Calculated properties

An O atom (bonded to 1 In, 1 Ga and 1 Zn; 3.07 Å from the defect) at an O vacancy holding one H (charge -1; as H on metal; the missing O was bonded to 2 In and 2 Zn; nearest metals In at 1.5 Å, In at 2.1 Å, Zn at 2.5 Å, Zn at 2.6 Å and Ga at 3.9 Å) in low-density amorphous structure of InGaZnO4 at 5.24 grams per cubic centimetre was studied in LAK on r2SCAN geometries (remark: such values missed their lab check; a learned potential made the glass; metals trap two of the electrons, and in HSE06 such forms are almost never as stable as charge +1), where its NQCC C_Q for ¹⁷O equals 4.84 MHz.
Within HSE06 on r2SCAN geometries, an O atom (bonded to 3 In and 1 Ga; 3.26 Å from the defect) at an O vacancy (charge +2; the missing O was bonded to 1 In, 1 Ga and 2 Zn; nearest metals Zn at 2.3 Å, In at 2.7 Å, Zn at 2.7 Å, Ga at 2.9 Å and Ga at 3.3 Å) in amorphous mixed oxide of indium, gallium and zinc in the atomic proportions 3:1:2 (remark: such values missed their lab check; a learned potential made the glass) is found to have a NQCC C_Q for ¹⁷O of 3.64 MHz.